Computed values

Compound, System, Functional, Remark, Electric quadrupole coupling constant C_Q of the O-17 nucleus [MHz]
a-InGaO (In:Ga = 3:1), "O atom (bonded to 2 In and 1 Ga at 1.83 to 2.16 Å) (the lower in coupling of 2 such), quenched sample no. 4, free of defects", LAK on r2SCAN geometries, such values missed their lab check; a learned potential made the glass, 3.65
amorphous InGaZnO_x (In/Ga/Zn molar ratio 1/4/1), "O atom (bonded to 3 Ga at 1.84 to 2.04 Å), quenched sample no. 1, free of defects", r2SCAN with semicore states, such values missed their lab check; a learned potential made the glass, 6.47